Calculated properties

## MnKCsF₅ (C2/m)
PBE+U results
cell parameter a: 14.18 Å
unit-cell edge length b: 6.050 Å
unit-cell edge length c: 7.918 Å
conventional unit cell angle β: 120.2 degrees

## SnSi3O8 (C2)
PBEsol results
cell parameter a: 7.217 Å
unit-cell edge length b: 7.179 Å
unit-cell edge length c: 7.237 Å
mass per unit volume: 2.932 g/cm^3
mean nearest-neighbour distance: 1.651 Å
conventional unit cell angle β: 90.40 degrees

## ZrCoN₂Cl (F222)
PBEsol results
cell parameter a: 5.040 Å
unit-cell edge length b: 5.246 Å
unit-cell edge length c: 11.07 Å
mass per unit volume: 4.849 g/cm^3
mean nearest-neighbour distance: 1.985 Å
distance from cobalt to the closest atom in its first coordination shell: 1.779 Å

## YSc5N6 (Pmmm), +1.6% biaxial strain in the (001) plane
r2SCAN results
cell parameter a: 3.284 Å
unit-cell edge length b: 4.664 Å
unit-cell edge length c: 9.654 Å
mass per unit volume: 4.466 g/cm^3
mean nearest-neighbour distance: 2.277 Å
distance from yttrium to the closest atom in its first coordination shell: 2.332 Å

## PbS2O5 (P21/c)
PBEsol results
cell parameter a: 4.476 Å
unit-cell edge length b: 9.257 Å
unit-cell edge length c: 11.98 Å
mass per unit volume: 4.968 g/cm^3
mean nearest-neighbour distance: 1.656 Å
conventional unit cell angle β: 108.9 degrees

## VBiAgO₄ (P4₃22)
PBE+U results
cell parameter a: 6.702 Å
unit-cell edge length c: 9.268 Å

## Fe₇Mn (P2/m), +1% biaxial strain parallel to (001)
PBE results
cell parameter a: 2.476 Å
unit-cell edge length b: 4.059 Å
unit-cell edge length c: 9.254 Å
mass per unit volume: 7.997 g/cm^3
mean nearest-neighbour distance: 2.441 Å
distance from iron to the closest atom in its first coordination shell: 2.425 Å

## V₂TiWO₈ (Cmmm)
LDA results
cell parameter a: 6.472 Å
unit-cell edge length b: 6.527 Å
unit-cell edge length c: 5.701 Å
mass per unit volume: 6.366 g/cm^3
mean nearest-neighbour distance: 1.915 Å